Simulation summary

r2SCAN on HSE06 geometries predicts that substitutional F on the O site neighboring substitutional Mg on the Zr site in monoclinic zirconium(IV) oxide [P2$_1$/c] (charge 0, spin 1/2, on the O site with 3 Zr at a mean 2.09 Å, about C1 symmetry, nucleus: Zr with 7 O at 2.03 to 2.26 Å, 2.2 Å from the atom with the most spin) (remark: this charge is never the stable one; the isotropic part is numerically unsure by about 3 MHz; the isotropic part lacks core polarization; in a test radical the isotropic part was over 25% off the all-electron value) has a ⁹¹Zr isotropic hyperfine coupling constant of 10.8 MHz.